DFT results

compound & case & theory & remark & result \\
\hline
amorphous InGaZnO_x (In/Ga/Zn molar ratio 5/1/3) & Zn atom (bonded to 4 O; 3.26 Å from the defect) at interstitial H (charge +1; as a hydroxyl; nearest metals In at 2.5 Å, In at 2.7 Å, Zn at 2.8 Å, In at 2.9 Å and In at 3.0 Å) & LAK on r2SCAN geometries & such values missed their lab check; a learned potential made the glass & quadrupole coupling C_Q of ⁶⁷Zn 15.8 MHz \\
amorphous InGaZnO₄ & Zn atom (bonded to 4 O at 1.87 to 2.14 Å), quenched structure 3, no defects & LAK on r2SCAN geometries & such values missed their lab check; a learned potential made the glass & quadrupole coupling C_Q of ⁶⁷Zn -26.2 MHz \\
amorphous InGaZnO_x (In/Ga/Zn molar ratio 5/1/6) & Zn atom (bonded to 4 O; 3.75 Å from the defect) at interstitial H (charge +1; as a hydroxyl; nearest metals Zn at 2.5 Å, Zn at 2.6 Å, In at 2.6 Å, In at 2.6 Å and In at 2.8 Å) & HSE06 on r2SCAN geometries & such values missed their lab check; a learned potential made the glass & quadrupole coupling C_Q of ⁶⁷Zn 14.0 MHz \\
a-In-Zn-O (cation ratio In:Zn = 1:3) & Zn atom (bonded to 4 O at 1.97 to 2.03 Å), quenched structure 1, no defects & LAK on r2SCAN geometries & such values missed their lab check; a learned potential made the glass; the sign means little, as η is near 1 & quadrupole coupling C_Q of ⁶⁷Zn 15.5 MHz \\
amorphous InGaZnO_x (In/Ga/Zn molar ratio 1/3/6) & Zn atom (bonded to 3 O; to 4 O without the defect; 2.61 Å from the defect) at an O vacancy holding one H (charge -1; as H on metal; the missing O was bonded to 1 Ga and 3 Zn; nearest metals Ga at 1.8 Å, Zn at 1.9 Å, Zn at 2.2 Å, Zn at 2.6 Å and Zn at 3.3 Å) & r2SCAN meta-GGA & such values missed their lab check; a learned potential made the glass; metals trap two of the electrons, and in HSE06 such forms are almost never as stable as charge +1 & quadrupole coupling C_Q of ⁶⁷Zn 52.0 MHz; field-gradient asymmetry η 0.05 \\
a-In-Zn-O (cation ratio In:Zn = 5:1) & Zn atom (bonded to 4 O; 3.66 Å from the defect) at an O vacancy holding two H (charge 0; as two H on metals; the missing O was bonded to 4 In and 1 Zn; nearest metals Zn at 1.7 Å, In at 2.4 Å, In at 2.6 Å, In at 2.7 Å and In at 2.7 Å) & r2SCAN meta-GGA & such values missed their lab check; a learned potential made the glass & quadrupole coupling C_Q of ⁶⁷Zn 19.1 MHz; field-gradient asymmetry η 0.59 \\
a-In-Zn-O (cation ratio In:Zn = 1:2) & Zn atom (bonded to 5 O; 2.86 Å from the defect) at an O vacancy (charge 0; the missing O was bonded to 4 In; nearest metals In at 1.7 Å, In at 1.8 Å, In at 2.5 Å, Zn at 2.9 Å and In at 2.9 Å) & LAK on r2SCAN geometries & such values missed their lab check; a learned potential made the glass; includes a lasting rearrangement of the glass & quadrupole coupling C_Q of ⁶⁷Zn 13.9 MHz \\
a-Ga-Zn-O (cation ratio Ga:Zn = 1:1) & Zn atom (bonded to 4 O; 3.80 Å from the defect) at an O vacancy (charge +2; the missing O was bonded to 2 Ga and 2 Zn; nearest metals Ga at 1.8 Å, Ga at 2.4 Å, Zn at 2.5 Å, Zn at 2.8 Å and Zn at 2.8 Å) & r2SCAN meta-GGA & such values missed their lab check; a learned potential made the glass; includes a lasting rearrangement of the glass & quadrupole coupling C_Q of ⁶⁷Zn -22.4 MHz; field-gradient asymmetry η 0.55 \\
amorphous In-Ga-Zn oxide (In:Ga:Zn = 4:2:3) & Zn atom (neighbours O at 1.95, 1.96, 1.97 and 2.07 Å; nearest metal Zn at 2.93 Å; 2.36 Å from the defect) at an O vacancy (charge +2; the missing O was bonded to 2 In and 2 Zn; nearest metals In at 2.2 Å, Zn at 2.3 Å, Zn at 2.4 Å, In at 2.5 Å and In at 3.4 Å) & HSE06 on r2SCAN geometries & such values missed their lab check; a learned potential made the glass & quadrupole coupling C_Q of ⁶⁷Zn 37.5 MHz; field-gradient asymmetry η 0.10 \\
amorphous InGaZnO_x (In/Ga/Zn molar ratio 3/1/2) & Zn atom (bonded to 4 O; 2.92 Å from the defect) at an O vacancy (charge +2; the missing O was bonded to 1 In, 1 Ga and 2 Zn; nearest metals Ga at 1.9 Å, In at 2.4 Å, Zn at 2.4 Å, Zn at 2.9 Å and Zn at 3.0 Å) & HSE06 on r2SCAN geometries & such values missed their lab check; a learned potential made the glass; includes a lasting rearrangement of the glass & quadrupole coupling C_Q of ⁶⁷Zn 15.5 MHz \\
a-In-Zn-O (cation ratio In:Zn = 1:1) & Zn atom (bonded to 4 O at 1.93 to 2.07 Å), quenched structure 1, no defects & HSE06 on r2SCAN geometries & such values missed their lab check; a learned potential made the glass & quadrupole coupling C_Q of ⁶⁷Zn 38.5 MHz \\
amorphous In-Ga-Zn oxide (In:Ga:Zn = 1:2:1) & Zn atom (bonded to 5 O at 1.99 to 2.23 Å), defect-free, quenched sample 3 & r2SCAN with semicore states & such values missed their lab check; a learned potential made the glass & quadrupole coupling C_Q of ⁶⁷Zn 21.7 MHz \\
a-Ga-Zn-O (cation ratio Ga:Zn = 1:2) & Zn atom (bonded to 4 O; 3.71 Å from the defect) at interstitial H (charge -1; as a hydroxyl; nearest metals Ga at 2.3 Å, Zn at 2.4 Å, Ga at 2.7 Å, Ga at 2.8 Å and Zn at 2.9 Å) & HSE06 on r2SCAN geometries & such values missed their lab check; a learned potential made the glass; metals trap two of the electrons, and in HSE06 such forms are almost never as stable as charge +1 & quadrupole coupling C_Q of ⁶⁷Zn -17.0 MHz \\
amorphous In-Ga-Zn oxide (In:Ga:Zn = 1:1:2) & Zn atom (bonded to 4 O; to 5 O without the defect; 3.11 Å from the defect) at an O vacancy holding two H (charge 0; as two H on metals; the missing O was bonded to 2 In and 2 Zn; nearest metals Zn at 1.8 Å, In at 2.2 Å, In at 2.4 Å, Zn at 3.0 Å and Ga at 3.4 Å) & LAK on r2SCAN geometries & such values missed their lab check; a learned potential made the glass & quadrupole coupling C_Q of ⁶⁷Zn -26.5 MHz \\
amorphous InGaZnO_x (In/Ga/Zn molar ratio 2/1/3) & Zn atom (with a share of the trapped electrons; neighbours O at 1.87, 2.19 and 2.22 Å; nearest metal In at 2.46 Å; 2.41 Å from the defect) at an O vacancy holding one H (charge -1; as H on metal; the missing O was bonded to 1 In, 1 Ga and 2 Zn; nearest metals In at 1.9 Å, Ga at 1.9 Å, Zn at 2.4 Å, Zn at 2.4 Å and Zn at 3.4 Å) & r2SCAN meta-GGA & such values missed their lab check; a learned potential made the glass; it may ionize in a larger cell; metals trap two of the electrons, and in HSE06 such forms are almost never as stable as charge +1 & quadrupole coupling C_Q of ⁶⁷Zn -38.2 MHz; field-gradient asymmetry η 0.10 \\
a-Ga-Zn-O (cation ratio Ga:Zn = 1:5) & Zn atom (with a share of the trapped electrons; neighbours O at 1.95 and 1.99 Å; nearest metal Zn at 2.39 Å; 1.36 Å from the defect) at an O vacancy (charge 0; the missing O was bonded to 4 Zn; nearest metals Zn at 1.4 Å, Zn at 1.9 Å, Zn at 1.9 Å, Ga at 3.3 Å and Zn at 3.5 Å) & HSE06 on r2SCAN geometries & such values missed their lab check; a learned potential made the glass & quadrupole coupling C_Q of ⁶⁷Zn 41.1 MHz; field-gradient asymmetry η 0.82 \\
amorphous In-Ga-Zn oxide (In:Ga:Zn = 2:1:1) & Zn atom (bonded to 4 O; 3.46 Å from the defect) at an O vacancy holding two H (charge 0; as two H on metals; the missing O was bonded to 1 In, 1 Ga and 2 Zn; nearest metals In at 1.9 Å, Ga at 2.0 Å, Zn at 2.1 Å, Zn at 2.2 Å and Zn at 3.6 Å) & r2SCAN meta-GGA & such values missed their lab check; a learned potential made the glass & quadrupole coupling C_Q of ⁶⁷Zn 24.2 MHz; field-gradient asymmetry η 0.82 \\
amorphous InGaZnO_x (In/Ga/Zn molar ratio 1/1/4) & Zn atom (bonded to 4 O; 2.93 Å from the defect) at an O vacancy holding one H (charge +1; as H on metal; the missing O was bonded to 4 Zn; nearest metals Zn at 1.9 Å, Zn at 2.1 Å, Zn at 2.4 Å, Zn at 2.8 Å and Zn at 2.9 Å) & LAK on r2SCAN geometries & such values missed their lab check; a learned potential made the glass & quadrupole coupling C_Q of ⁶⁷Zn 27.4 MHz \\
amorphous InGaZnO_x (In/Ga/Zn molar ratio 2/2/1) & Zn atom (bonded to 4 O at 1.95 to 2.01 Å), quenched structure 7, no defects & HSE06 on r2SCAN geometries & such values missed their lab check; a learned potential made the glass; the sign means little, as η is near 1 & quadrupole coupling C_Q of ⁶⁷Zn -12.1 MHz \\
amorphous In-Ga-Zn oxide (In:Ga:Zn = 2:1:2) & Zn atom (bonded to 4 O; 3.81 Å from the defect) at an O vacancy holding one H (charge -1; as H on metal; the missing O was bonded to 2 Ga and 1 Zn; nearest metals Zn at 1.7 Å, Ga at 1.8 Å, Ga at 2.6 Å, Zn at 2.9 Å and In at 3.2 Å) & LAK on r2SCAN geometries & such values missed their lab check; a learned potential made the glass; it may ionize in a larger cell; metals trap two of the electrons, and in HSE06 such forms are almost never as stable as charge +1; includes a lasting rearrangement of the glass & quadrupole coupling C_Q of ⁶⁷Zn -31.2 MHz \\